{"formula": "LiSr₈", "sg": "I4/mmm", "case": "(100) facet", "xc": "r2SCAN", "work function [eV]": 2.56}
{"formula": "Heusler MgNi₂In", "case": "(110) facet, no spin", "xc": "r2SCAN", "work function [eV]": 4.31}
{"formula": "Pr₃Sn", "sg": "Pm3̄m", "case": "(211) facet", "xc": "r2SCAN", "work function [eV]": 2.96}
{"formula": "Ce₂NiGa₁₀", "sg": "I4/mmm", "case": "(114) facet", "xc": "r2SCAN", "work function [eV]": 4.13}
{"formula": "KAg₂Te₂", "sg": "P2₁/m", "case": "(111̄) facet", "xc": "r2SCAN+rVV10", "work function [eV]": 4.75}
{"formula": "Nb₂FeCo₃", "sg": "P6₃/mmc", "case": "(101̄0) facet", "xc": "r2SCAN", "work function [eV]": 4.15}
{"formula": "BiScS₂", "sg": "C2/c", "case": "(111) facet", "xc": "r2SCAN+rVV10", "work function [eV]": 4.43}
{"formula": "Nb3SnH", "sg": "Ama2", "case": "(110) surface", "xc": "r2SCAN", "work function [eV]": 3.97}
{"formula": "Fe₃Al₂Si", "sg": "P3̄m1", "case": "(112̄0) facet", "xc": "r2SCAN", "work function [eV]": 4.53}
{"formula": "La₂Sb", "sg": "I4/mmm", "case": "(001) facet", "xc": "r2SCAN", "work function [eV]": 2.29}
{"formula": "RhIr₄", "sg": "I4/m", "case": "(101) facet", "xc": "r2SCAN", "work function [eV]": 4.93}
{"formula": "L10 CuAu", "sg": "P4/mmm", "case": "(100) surface", "xc": "r2SCAN", "work function [eV]": 4.67}
{"formula": "KPd₂", "sg": "Fd3̄m", "case": "(311) facet", "xc": "r2SCAN", "work function [eV]": 3.20}
{"formula": "La2Cu2Sn", "sg": "Cmmm", "case": "(111) surface", "xc": "r2SCAN", "work function [eV]": 3.39}
{"formula": "Ta4NiAl", "sg": "P4/mcc", "case": "(100) surface, no spin", "xc": "r2SCAN", "work function [eV]": 4.26}
{"formula": "Sc₄Rh₂In₅", "sg": "P2/m", "case": "(101̄) facet", "xc": "r2SCAN", "work function [eV]": 4.44}
{"formula": "Nb₃NiSi₃", "sg": "C2/m", "case": "(201̄) facet, no spin", "xc": "PBEsol", "work function [eV]": 4.59}
{"formula": "CaCu₃Se₃", "sg": "R3̄", "case": "(0001) facet", "xc": "r2SCAN", "work function [eV]": 5.28}
{"formula": "Zr3TlS", "sg": "Cmcm", "case": "(130) surface", "xc": "r2SCAN+rVV10", "work function [eV]": 3.93}
{"formula": "TaCo₂B₄", "sg": "Immm", "case": "(015) facet, no spin", "xc": "r2SCAN", "work function [eV]": 4.70}
{"formula": "Sc₂Au₂Tl", "sg": "P4/mbm", "case": "(201) facet", "xc": "r2SCAN+rVV10", "work function [eV]": 3.75}
{"formula": "TbAl4", "sg": "Imma", "case": "(101) surface", "xc": "r2SCAN", "work function [eV]": 4.08}
{"formula": "Zr2Ni3Si", "sg": "P63/mmc", "case": "(11-22) surface, no spin", "xc": "r2SCAN", "work function [eV]": 4.06}
{"formula": "PtTa11N12", "sg": "R32", "case": "(10-10) surface", "xc": "r2SCAN", "work function [eV]": 4.62}
{"formula": "Ag₂Te₂O₇", "sg": "Imma", "case": "(001) facet", "xc": "r2SCAN", "work function [eV]": 6.11}
{"formula": "Nb5Ge4", "sg": "Pnma", "case": "(011) surface", "xc": "r2SCAN", "work function [eV]": 4.50}
{"formula": "Nb₇Ru₆B₈", "sg": "P6/m", "case": "(325̄0) facet", "xc": "r2SCAN", "work function [eV]": 4.31}
{"formula": "Ti₂NbGe₂", "sg": "P4/mbm", "case": "(221) facet", "xc": "r2SCAN", "work function [eV]": 4.27}
{"formula": "WTeSe", "sg": "C2/m", "case": "(100) facet", "xc": "r2SCAN+rVV10", "work function [eV]": 4.76}
{"formula": "Er₅Pt₃", "sg": "P6₃/mcm", "case": "(112̄2) facet", "xc": "r2SCAN", "work function [eV]": 3.27}
{"formula": "Hf2CoAl3", "sg": "P63/mmc", "case": "(11-22) surface", "xc": "r2SCAN", "work function [eV]": 4.15}
{"formula": "La₃Pt₄Zn₇", "sg": "Immm", "case": "(001) facet", "xc": "r2SCAN", "work function [eV]": 3.08}